Calculated properties

Q: What does r2SCAN+D3(BJ) give for a P substitutional on O (P_O) (4-fold site) in Ba2TlNbO6 (C2/m) (substituted fraction x = 1/24)?
A: The cell spin magnetic moment is 1 μ_B and the highest spin magnetic moment among all atomic sites is 0.474 μ_B.

Q: What does r²SCAN give for BaSr2In3(101) surface (P4/mmm) (t_film = 7.7 Å)?
A: The γ_surf is 0.67 J m⁻².

Q: What does HSE06 give for MgZr3Co2(110) surface (P4/mmm) (t_film = 4.3 Å)?
A: The work function Φ is 3.53 eV.

Task: estimate the PBEsol result for Ru2Co(0001) surface (P-3m1) (t_film = 6.3 Å).
Answer: magnetic moment per atom 0.24 μB/atom

Task: estimate the LDA result for a neutral Zn interstitial in Cr4ZnGaS8 (I-4m2) (28-atom cell).
Answer: density of states within about 0.4 eV of the Fermi energy 0.333 states/eV per atom, spin polarisation in the vicinity of the Fermi level 17.47 %, cell spin magnetic moment 24.48 μ_B and highest spin magnetic moment among all atomic sites 3.401 μ_B

Q: What does PBEsol give for Y2MnSe3S (R-3m)?
A: The mass density is 4.633 g/cm^3, the mean nearest-neighbour distance is 2.549 Å, the length of lattice vector a is 7.991 Å, the c is 19.51 Å, the average distance between S and its 4 nearest neighbours is 2.644 Å and the average distance between Se and its 4 nearest neighbours is 2.749 Å.

Q: What does PBEsol give for wurtzite BeO (P63mc)?
A: The strong-absorption onset (α = 10 μm⁻¹) is 7.703 eV, the R(589 nm) is 7.782 %, the refractive index at 589 nm is 1.774, the imaginary refractive index (589 nm) is 0.000, the refractive index at 193 nm is 1.966 and the imaginary refractive index (193 nm) is 0.000.
In the lab, BeO (P63mc) shows a refractive index of 1.728 (bromellite, single crystal, birefringent).

Task: estimate the LAK result for KNa2P(110) surface (Fm-3m) (t_film = 12.7 Å).
Answer: VBM depth below vacuum 3.20 eV

Q: What does PET-OMAD-S (machine-learned potential) give for SrTe (P63/mmc)?
A: The ΔEf is -1.68 eV per atom.

Q: What does LDA give for a Se substitutional on S (Se_S) (site 3 of 3) in Zr2SnS6 (P-3m1) (substituted fraction x = 1/24)?
A: The calculated largest gap near EF is 0.737 eV and the calculated HOMO-LUMO gap is 0.737 eV.

Task: estimate the LDA result for a 2D sheet of 2H-CdI2 (P-3m1) (1-layer-thick film).
Answer: E_vac − E_CBM 3.88 eV

Q: What does AM05 give for a neutral Pb interstitial in PbCo2F6 (P-31m) (27-atom cell)?
A: The cell spin magnetic moment is 18 μ_B and the highest spin magnetic moment among all atomic sites is 2.599 μ_B.

Task: estimate the HSE06 result for a (100) film of CuBiO3 (about 10 Å thick (on the ordered crystal's own axes)).
Answer: calculated bandgap 0.00 eV

Task: estimate the PBEsol result for Nb4C2SiGe(11-20) surface (P-6m2) (t_film = 4.8 Å).
Answer: calculated bandgap 0.00 eV

Task: estimate the HSE06 result for Ti6Bi2N(0001) surface (P-3m1) (t_film = 4.8 Å).
Answer: density of states within about 0.2 eV of the Fermi energy 0.763 states/eV per atom

Q: What does HSE06 give for Co2Ag3Cu(11-20) surface (P3m1) (t_film = 5.4 Å) (remark: doubtful: it includes the strain energy of another functional's geometry)?
A: The γ_surf is 0.97 J m⁻².

Q: What does PBEsol+SOC give for RuIr3Co2 (P-1) (remark: not the ground state)?
A: The magnetic moment per atom is 0.36 μB/atom.

Task: estimate the HSE06 result for the (100) surface of PdAgO2 (C2/m) (5.7 Å film).
Answer: calculated Eg^dir 1.495 eV

Q: What does r²SCAN give for the (010) surface of LaSeO3F (P-1) (13.4 Å film)?
A: The E_vac − E_CBM is 1.25 eV.

Task: estimate the MACE-MPA-0 (machine-learned potential) result for FePt5Zn4 (P4/mmm).
Answer: mean atomic volume 14.5 Å^3/atom

Q: What does PBEsol give for a neutral Ar interstitial in Po (R-3m) (32-atom cell)?
A: The density of states within about 0.4 eV of the Fermi energy is 0.647 states/eV per atom.

Task: estimate the PBEsol result for the (001) surface of Mg3Zr4 (I4/mmm) (16.9 Å film).
Answer: work function Φ 3.50 eV

Q: What does r2SCAN+rVV10 give for CaZn2GaAl(100) surface (Imm2) (t_film = 8.1 Å)?
A: The work function Φ is 3.99 eV.

Task: estimate the r2SCAN+rVV10 result for the (11-20) surface of NiAgCu5 (R3m) (3.9 Å film).
Answer: magnetic moment per atom 0.10 μB/atom